DFT results

According to binary-encounter-Bethe (BEB) theory on Hartree-Fock orbitals with an ωB97M-V threshold, gaseous InCl2(OSiH3) (name: dichloro(siloxo)indium) (remark: not checked against measurements) has a total electron-impact ionization cross section Q_ion(12 eV) of 0.193 Å², a total electron-impact ionization cross section Q_ion(15 eV) of 1.61 Å², a total electron-impact ionization cross section Q_ion(20 eV) of 5.08 Å², a total electron-impact ionization cross section Q_ion(30 eV) of 9.75 Å², a total electron-impact ionization cross section Q_ion(50 eV) of 13.7 Å² and a total electron-impact ionization cross section Q_ion(70 eV) of 14.6 Å².

At the binary-encounter-Bethe (BEB) theory on Hartree-Fock orbitals with an ωB97M-V threshold level, gaseous BH3(PH3) (name: trihydrido(phosphine)boron) (remark: not checked against measurements) shows a total electron-impact ionization cross section Q_ion(12 eV) of 0.331 Å², a total electron-impact ionization cross section Q_ion(15 eV) of 1.52 Å², a total electron-impact ionization cross section Q_ion(20 eV) of 3.51 Å², a total electron-impact ionization cross section Q_ion(30 eV) of 6.23 Å², a total electron-impact ionization cross section Q_ion(50 eV) of 8.04 Å² and a total electron-impact ionization cross section Q_ion(70 eV) of 8.16 Å².

According to binary-encounter-Bethe (BEB) theory on Hartree-Fock orbitals with an ωB97M-V threshold, gaseous OBr2 (name: oxygen dibromide) (remark: not checked against measurements) has a total electron-impact ionization cross section Q_ion(12 eV) of 0.271 Å², a total electron-impact ionization cross section Q_ion(15 eV) of 1.54 Å², a total electron-impact ionization cross section Q_ion(20 eV) of 3.59 Å², a total electron-impact ionization cross section Q_ion(30 eV) of 6.33 Å², a total electron-impact ionization cross section Q_ion(50 eV) of 8.52 Å² and a total electron-impact ionization cross section Q_ion(70 eV) of 8.92 Å².

According to binary-encounter-Bethe (BEB) theory on Hartree-Fock orbitals with an ωB97M-V threshold, gaseous [MgBr2]2 (name: magnesium dibromide dimer) (remark: not checked against measurements) has a total electron-impact ionization cross section Q_ion(12 eV) of 1.09 Å², a total electron-impact ionization cross section Q_ion(15 eV) of 4.47 Å², a total electron-impact ionization cross section Q_ion(20 eV) of 10.1 Å², a total electron-impact ionization cross section Q_ion(30 eV) of 16.1 Å², a total electron-impact ionization cross section Q_ion(50 eV) of 20.0 Å² and a total electron-impact ionization cross section Q_ion(70 eV) of 20.0 Å².

At the binary-encounter-Bethe (BEB) theory on Hartree-Fock orbitals with an ωB97M-V threshold level, gaseous Si(SiH3)Cl3 (name: trichloro(silyl)silane) (remark: not checked against measurements) shows a total electron-impact ionization cross section Q_ion(12 eV) of 0.207 Å², a total electron-impact ionization cross section Q_ion(15 eV) of 1.58 Å², a total electron-impact ionization cross section Q_ion(20 eV) of 5.53 Å², a total electron-impact ionization cross section Q_ion(30 eV) of 10.9 Å², a total electron-impact ionization cross section Q_ion(50 eV) of 15.0 Å² and a total electron-impact ionization cross section Q_ion(70 eV) of 15.6 Å².

According to binary-encounter-Bethe (BEB) theory on Hartree-Fock orbitals with an ωB97M-V threshold, gaseous AcOMe (name: methyl acetate) (remark: not checked against measurements) has a total electron-impact ionization cross section Q_ion(12 eV) of 0.119 Å², a total electron-impact ionization cross section Q_ion(15 eV) of 0.541 Å², a total electron-impact ionization cross section Q_ion(20 eV) of 2.19 Å², a total electron-impact ionization cross section Q_ion(30 eV) of 5.35 Å², a total electron-impact ionization cross section Q_ion(50 eV) of 8.45 Å² and a total electron-impact ionization cross section Q_ion(70 eV) of 9.45 Å².

At the binary-encounter-Bethe (BEB) theory on Hartree-Fock orbitals with an ωB97M-V threshold level, gaseous GeCl3(OAc) (name: (acetato)trichlorogermane) (remark: not checked against measurements) shows a total electron-impact ionization cross section Q_ion(12 eV) of 0.0942 Å², a total electron-impact ionization cross section Q_ion(15 eV) of 1.14 Å², a total electron-impact ionization cross section Q_ion(20 eV) of 4.83 Å², a total electron-impact ionization cross section Q_ion(30 eV) of 10.7 Å², a total electron-impact ionization cross section Q_ion(50 eV) of 16.0 Å² and a total electron-impact ionization cross section Q_ion(70 eV) of 17.5 Å².

According to binary-encounter-Bethe (BEB) theory on Hartree-Fock orbitals with an ωB97M-V threshold, gaseous SnCl4(py) (name: tetrachloro(pyridine)tin) (remark: not checked against measurements) has a total electron-impact ionization cross section Q_ion(12 eV) of 0.266 Å², a total electron-impact ionization cross section Q_ion(15 eV) of 3.05 Å², a total electron-impact ionization cross section Q_ion(20 eV) of 8.96 Å², a total electron-impact ionization cross section Q_ion(30 eV) of 17.5 Å², a total electron-impact ionization cross section Q_ion(50 eV) of 24.7 Å² and a total electron-impact ionization cross section Q_ion(70 eV) of 26.2 Å².

At the binary-encounter-Bethe (BEB) theory on Hartree-Fock orbitals with an ωB97M-V threshold level, gaseous HfCl3I (name: trichloroiodohafnium) (remark: not checked against measurements; Hartree-Fock's electronic state may differ from DFT's) shows a total electron-impact ionization cross section Q_ion(12 eV) of 0.706 Å², a total electron-impact ionization cross section Q_ion(15 eV) of 2.74 Å², a total electron-impact ionization cross section Q_ion(20 eV) of 7.37 Å², a total electron-impact ionization cross section Q_ion(30 eV) of 12.9 Å², a total electron-impact ionization cross section Q_ion(50 eV) of 16.8 Å² and a total electron-impact ionization cross section Q_ion(70 eV) of 17.3 Å².

According to binary-encounter-Bethe (BEB) theory on Hartree-Fock orbitals with an ωB97M-V threshold, gaseous GeCl(OEt) (name: chloro(ethoxo)germanium) (remark: not checked against measurements) has a total electron-impact ionization cross section Q_ion(12 eV) of 0.283 Å², a total electron-impact ionization cross section Q_ion(15 eV) of 1.59 Å², a total electron-impact ionization cross section Q_ion(20 eV) of 4.45 Å², a total electron-impact ionization cross section Q_ion(30 eV) of 8.64 Å², a total electron-impact ionization cross section Q_ion(50 eV) of 12.1 Å² and a total electron-impact ionization cross section Q_ion(70 eV) of 12.9 Å².

According to binary-encounter-Bethe (BEB) theory on Hartree-Fock orbitals with an ωB97M-V threshold, gaseous AsHCl2 (name: dichloroarsine) (remark: not checked against measurements) has a total electron-impact ionization cross section Q_ion(12 eV) of 0.248 Å², a total electron-impact ionization cross section Q_ion(15 eV) of 1.37 Å², a total electron-impact ionization cross section Q_ion(20 eV) of 3.99 Å², a total electron-impact ionization cross section Q_ion(30 eV) of 7.30 Å², a total electron-impact ionization cross section Q_ion(50 eV) of 9.80 Å² and a total electron-impact ionization cross section Q_ion(70 eV) of 10.1 Å².

At the binary-encounter-Bethe (BEB) theory on Hartree-Fock orbitals with an ωB97M-V threshold level, gaseous SeO2Br2 (name: dibromodioxoselenium) (remark: not checked against measurements) shows a total electron-impact ionization cross section Q_ion(12 eV) of 0.0420 Å², a total electron-impact ionization cross section Q_ion(15 eV) of 1.05 Å², a total electron-impact ionization cross section Q_ion(20 eV) of 3.69 Å², a total electron-impact ionization cross section Q_ion(30 eV) of 7.60 Å², a total electron-impact ionization cross section Q_ion(50 eV) of 11.1 Å² and a total electron-impact ionization cross section Q_ion(70 eV) of 11.9 Å².

According to binary-encounter-Bethe (BEB) theory on Hartree-Fock orbitals with an ωB97M-V threshold, gaseous ZrCl4(NH3) (name: amminetetrachlorozirconium) (remark: not checked against measurements; Hartree-Fock's electronic state may differ from DFT's) has a total electron-impact ionization cross section Q_ion(12 eV) of 0.211 Å², a total electron-impact ionization cross section Q_ion(15 eV) of 2.14 Å², a total electron-impact ionization cross section Q_ion(20 eV) of 6.74 Å², a total electron-impact ionization cross section Q_ion(30 eV) of 12.8 Å², a total electron-impact ionization cross section Q_ion(50 eV) of 17.7 Å² and a total electron-impact ionization cross section Q_ion(70 eV) of 18.6 Å².

At the binary-encounter-Bethe (BEB) theory on Hartree-Fock orbitals with an ωB97M-V threshold level, gaseous BH2(SMe) (name: (methanethiolato)borane) (remark: not checked against measurements) shows a total electron-impact ionization cross section Q_ion(12 eV) of 0.358 Å², a total electron-impact ionization cross section Q_ion(15 eV) of 1.34 Å², a total electron-impact ionization cross section Q_ion(20 eV) of 3.42 Å², a total electron-impact ionization cross section Q_ion(30 eV) of 6.39 Å², a total electron-impact ionization cross section Q_ion(50 eV) of 8.63 Å² and a total electron-impact ionization cross section Q_ion(70 eV) of 8.95 Å².

At the binary-encounter-Bethe (BEB) theory on Hartree-Fock orbitals with an ωB97M-V threshold level, gaseous IF4 (name: iodine tetrafluoride) (remark: not checked against measurements) shows a total electron-impact ionization cross section Q_ion(12 eV) of 0.0166 Å², a total electron-impact ionization cross section Q_ion(15 eV) of 0.148 Å², a total electron-impact ionization cross section Q_ion(20 eV) of 0.720 Å², a total electron-impact ionization cross section Q_ion(30 eV) of 2.89 Å², a total electron-impact ionization cross section Q_ion(50 eV) of 5.45 Å² and a total electron-impact ionization cross section Q_ion(70 eV) of 6.58 Å².

At the binary-encounter-Bethe (BEB) theory on Hartree-Fock orbitals with an ωB97M-V threshold level, gaseous TaF5(SMe2) (name: (dimethyl sulfide)pentafluorotantalum) (remark: not checked against measurements; Hartree-Fock's electronic state may differ from DFT's) shows a total electron-impact ionization cross section Q_ion(12 eV) of 0.181 Å², a total electron-impact ionization cross section Q_ion(15 eV) of 0.658 Å², a total electron-impact ionization cross section Q_ion(20 eV) of 2.63 Å², a total electron-impact ionization cross section Q_ion(30 eV) of 7.70 Å², a total electron-impact ionization cross section Q_ion(50 eV) of 12.9 Å² and a total electron-impact ionization cross section Q_ion(70 eV) of 14.9 Å².